Computed values

With r2SCAN meta-GGA, we obtain for cadmium pyroborate (P-1) an optical dielectric constant calculated with r2SCAN of 3.23.